Calculated properties

cesium zinc bromide Cs₂ZnBr₄ (space group No. 62) by r²SCAN+rVV10 => shear modulus G 6.9 GPa, Young modulus 17.8 GPa, Poisson coefficient 0.30, density ρ 4.20 g/cc, bulk modulus B 14.6 GPa, universal anisotropy index A^U 0.21
hafnium titanium antimonide HfTiSb (space group No. 62) by DFT (r2SCAN) => 5d-projected local density of states at the Fermi level per eV per hafnium atom 0.54, 3d-projected local density of states at the Fermi level per eV per titanium atom 0.94, 5s-projected local density of states at the Fermi level per eV per antimony atom 0.007, 5p-projected local density of states at the Fermi level per eV per antimony atom 0.045
Nb2PS10 (space group P21212) by r²SCAN+rVV10 => mean Bader basin volume V_Bader of Nb 12.1 Å³, mean Bader basin volume V_Bader of P 10.0 Å³, mean Bader basin volume V_Bader of S 26.2 Å³
CuOsBr6 (space group C2/m) by r²SCAN+rVV10 => NN Cu–Br separation 2.42 Å, NN Os–Br separation 2.43 Å
Ti6Ni5Pd (space group C2/m) by DFT (r2SCAN) => mean Bader basin volume V_Bader of Ti 10.3 Å³, mean Bader basin volume V_Bader of Ni 16.5 Å³, mean Bader basin volume V_Bader of Pd 20.2 Å³
palladium selenide Pd₂Se (space group No. 15) by DFT (r2SCAN) => interband part of Im ε(ω) at a photon energy of 0.5 eV 69, interband part of Im ε(ω) at a photon energy of 0.75 eV 76, interband part of Im ε(ω) at a photon energy of 1 eV 54, interband part of Im ε(ω) at a photon energy of 1.25 eV 35, interband part of Im ε(ω) at a photon energy of 1.5 eV 26, interband part of Im ε(ω) at a photon energy of 2 eV 18
SrY3Ru (space group Pmma) by DFT (r2SCAN) => plasma frequency 1.62 eV, vF,rms 2.05 ×10⁵ m/s, resistivity–mean free path product (ρλ) 41.6 ×10⁻¹⁶ Ω m², lowest Drude plasma frequency 1.50 eV, highest plasma frequency ωp in any direction 1.69 eV, ρλ along the most favorable axis 37.5 ×10⁻¹⁶ Ω m²
Y2PdAl8 (space group P4/mmm) by DFT (r2SCAN) => CIE L* 80, CIELAB a* -1, b* coordinate in CIELAB colour space -3, chroma in the CIE L*a*b* colour space 3
Ac2SeS2 (space group P-3m1) by r²SCAN+rVV10 => me* (∥ ab) 0.69 m_e, electron effective mass along c 0.40 m_e
Sc-Pt-Al compound Sc₃Pt₃Al₂ (space group No. 193) by DFT (r2SCAN) => mean Bader basin volume V_Bader of Sc 11.6 Å³, mean Bader basin volume V_Bader of Pt 30.3 Å³, mean Bader basin volume V_Bader of Al 8.4 Å³
Ba-Cu-Au compound Ba₄CuAu (space group No. 14) by DFT (r2SCAN) => worst-axis resistivity scaling figure of merit ρ0 × λ 49.2 ×10⁻¹⁶ Ω m²
Ag-Ga-Al compound Ag₂Ga₃Al₄ (space group No. 12) by DFT (r2SCAN) => reflectance at 450 nm 83 %, reflectance at 550 nm 81 %, reflectance at 633 nm 83 %, reflectance at 650 nm 84 %